Computed values

orthorhombic Zr3SiO(100) surface (space group No. 63), d_slab = 7.0 Å; r2SCAN; density of electronic states g(E) within roughly 0.2 eV on either side of the Fermi level: 0.657 states/eV per atom
orthorhombic ScMo5 (space group No. 65); LDA; density of electronic states g(E) within roughly 0.2 eV on either side of the Fermi level: 0.595 states/eV per atom
rhombohedral Zr3NbC2N2(11-20) surface (space group No. 166), d_slab = 8.1 Å; vdW-DF; density of electronic states g(E) within roughly 0.2 eV on either side of the Fermi level: 0.407 states/eV per atom
trigonal Hf3NbAl2(10-10) surface (space group No. 164), d_slab = 8.3 Å; vdW-DF-cx; density of electronic states g(E) within roughly 0.2 eV on either side of the Fermi level: 0.918 states/eV per atom
tetragonal BaZnAl3(100) surface (space group No. 119), d_slab = 13.4 Å; LDA (remark: doubtful: the k-mesh, or the interpolation on it, may be too coarse); density of electronic states g(E) within roughly 0.2 eV on either side of the Fermi level: 0.469 states/eV per atom
Hf2Zr2VSe10 (space group C2/m), sheet, 1 layer; SOGGA; density of electronic states g(E) within roughly 0.2 eV on either side of the Fermi level: 0.386 states/eV per atom; degree of spin polarisation around EF: 85.88 %; largest on-site spin moment: 1.199 Bohr magnetons
Ag2Sn (space group I4/mmm), (100) surface, 7.3 Å film; HISS+SOC; density of electronic states g(E) within roughly 0.2 eV on either side of the Fermi level: 0.352 states/eV per atom
orthorhombic ZrCoSi3(100) surface (space group No. 65), d_slab = 7.6 Å; PBEsol; density of electronic states g(E) within roughly 0.2 eV on either side of the Fermi level: 0.666 states/eV per atom